First-principles data

manganese ruthenium arsenide (MnRuAs₄) (P2/m) by DFT (r2SCAN) -> cell volume per atom 17 Å^3/atom
magnesium telluride(110) (F4̄3m), atoms: as cut, against: water by HSE06, as a correction to r²SCAN+rVV10 -> IP_HSE06 5.50 eV, E_vac − EC (HSE06) 2.17 eV
silver zinc aluminum selenide (AgZn₂AlSe₄) (I4̄) by a fit to the RPA's screening (on r²SCAN's bands) -> reciprocal screening length 1.21 Å⁻¹
platinum vanadium oxide (PtVO₄) (I4₁md) by hybrid DFT (HSE06) -> calculated minimum direct energy gap 2.40 eV, ρ_calc 8.42 g/cc, energy relative to competing phases 3 meV atom⁻¹
zinc manganese selenide (ZnMn₂Se₄) (Fd3̄m), (110)-oriented surface by DFT (r2SCAN) -> E_surf 0.5 J/m²
rubidium calcium arsenide (RbCaAs) (P4/nmm) by hybrid DFT (HSE06) -> calculated VBM–CBM gap 2.1 eV
α-quartz SiO2 (P3221) by DFT (r2SCAN) -> ρ_calc 2.63 g/cc, energy relative to competing phases -390 meV atom⁻¹, E_coh 6.47 eV/atom [lab value: density = 2.648 g/cm³ (quartz, single crystal, 298 K), cohesive energy = 434 kcal/mol (quartz)]
silver magnesium gallium telluride (AgMgGaTe₃) (Cm), (100)-oriented surface by r²SCAN+rVV10 (remark: may be polar) -> E_surf 0.5 J/m²